The reaction Pt(MeCp)Me3 → C9H15Pt* + H* (dissociative adsorption) on unpassivated Ir(111) surface (1.02 nm² cell) was studied in transition-state theory on r2SCAN+rVV10 (remark: this method missed its lab check on barriers), where its log10 of the rate coefficient in s⁻¹ for crossing the barrier out of the adsorbed state at 100 °C equals 7.3, its log10 of the rate coefficient in s⁻¹ for crossing the barrier out of the adsorbed state at 200 °C equals 8.5, its log10 of the rate coefficient in s⁻¹ for crossing the barrier out of the adsorbed state at 300 °C equals 9.2 and its log10 of the rate coefficient in s⁻¹ for crossing the barrier out of the adsorbed state at 400 °C equals 9.8.
Within transition-state theory on rev-vdW-DF2//r2SCAN+rVV10, the reaction O-H* + O-SiH2I* → (O)2SiH2* + HI (later ligand exchange; following O-H* + SiH2I2 → O-SiH2I* + HI; the grafted Si is bonded to one O of the surface) on amorphous SiO2 with a surface OH concentration of 4.1 per nm² (1.45 nm² cell) (remark: r2SCAN+rVV10 missed its lab check on barriers; one patch of a glass that a learned potential made) is found to have a log k (base 10, s⁻¹), 100 °C of 2.0, a log k (base 10, s⁻¹), 200 °C of 3.9, a log k (base 10, s⁻¹), 300 °C of 5.1 and a log k (base 10, s⁻¹), 400 °C of 5.9.
Within transition-state theory on HSE06-D3(BJ)//r2SCAN+rVV10, the reaction Ge2H6(g) → GeH3* + GeH3* (dissociative adsorption; the two halves go to facing atoms of two dimer rows) at whichever two nearby dimer atoms give the lowest path (bare Si and bare Si) on clean Si(001)-2×1, strained by +3.0% in its plane (2.51 nm² cell) (remark: r2SCAN+rVV10 missed its lab check on barriers; the path was followed in a higher electronic state) is found to have a log10 of the rate coefficient in s⁻¹ for crossing the barrier out of the adsorbed state at 800 °C of 9.9 and a log10 of the rate coefficient in s⁻¹ for crossing the barrier out of the adsorbed state at 1000 °C of 10.3.
Within transition-state theory on ωB97M-V//r2SCAN+rVV10 with a CCSD(T) cluster correction, the reaction N-H* + ZrCl4 → N-ZrCl3* + HCl (first ligand exchange) on beta-Si3N4 (0001) surface, 6.0 NH2/nm² + 6.0 NH/nm² (1.50 nm² cell) (remark: r2SCAN+rVV10 missed its lab check on barriers; a higher saddle may lie on the way; other bonds change too; the products lie above the transition state) is found to have a log10 of the rate coefficient in s⁻¹ for crossing the barrier out of the adsorbed state at 100 °C of 2.2, a log10 of the rate coefficient in s⁻¹ for crossing the barrier out of the adsorbed state at 200 °C of 4.5, a log10 of the rate coefficient in s⁻¹ for crossing the barrier out of the adsorbed state at 300 °C of 6.1 and a log10 of the rate coefficient in s⁻¹ for crossing the barrier out of the adsorbed state at 400 °C of 7.2.
The etch step (*GeH)(*Si)2SiF + HF(g) + H2O(g) → (*Si)2SiF2 + *GeH2 + H2O(g) (HF breaking the Si-Ge dimer bond, with H2O as the proton's relay) on H-covered Si0.5Ge0.5(100) surface (2×1, 1 H on each dimer atom) (at the Si that starts bonded to F at 1.62, Si at 2.35, Si at 2.36 and Ge at 2.46 Å, whose 2.46 Å bond breaks, 1.22 nm² cell) was studied in transition-state theory on HSE06-D3(BJ)//r2SCAN+rVV10 with a ωB97M-V cluster correction (remark: r2SCAN+rVV10 missed its lab check on barriers; one random arrangement of the alloy), where its common logarithm of the rate coefficient in s⁻¹ for crossing the barrier from the adsorbed state at 25 °C equals -4.0, its common logarithm of the rate coefficient in s⁻¹ for crossing the barrier from the adsorbed state at 250 °C equals 2.3 and its common logarithm of the rate coefficient in s⁻¹ for crossing the barrier from the adsorbed state at 600 °C equals 5.6.
The reaction H* + H* → H2(g) (recombinative desorption) at neighbouring atoms of two dimers in one row (Ge-H and Ge-H) on otherwise clean Si0.75Ge0.25(001)-2×1, strained to the lattice of Si (−1.0%) (2.36 nm² cell) was studied in transition-state theory on RPBE//r2SCAN+rVV10 (remark: r2SCAN+rVV10 missed its lab check on barriers; one random arrangement of the alloy), where its log k (base 10, s⁻¹), 400 °C equals 4.6, its log k (base 10, s⁻¹), 600 °C equals 6.6, its log k (base 10, s⁻¹), 800 °C equals 7.9 and its log k (base 10, s⁻¹), 1000 °C equals 8.7.
The etch step (*Ge)(*GeH)2GeH + H2O(g) + H2O(g) → (*Ge)(*GeH)GeH(OH) + *GeH2 + H2O(g) (H2O breaking the Ge-Ge chain bond, with a second H2O as the proton's relay) on (110)-oriented germanium in which every top surface atom carries one H atom (1.36 nm² cell) was studied in transition-state theory on HSE06-D3(BJ)//r2SCAN+rVV10 (remark: r2SCAN+rVV10 missed its lab check on barriers), where its common logarithm of the rate coefficient in s⁻¹ for crossing the barrier from the adsorbed state at 25 °C equals -24.5, its common logarithm of the rate coefficient in s⁻¹ for crossing the barrier from the adsorbed state at 250 °C equals -10.4 and its common logarithm of the rate coefficient in s⁻¹ for crossing the barrier from the adsorbed state at 600 °C equals -3.0.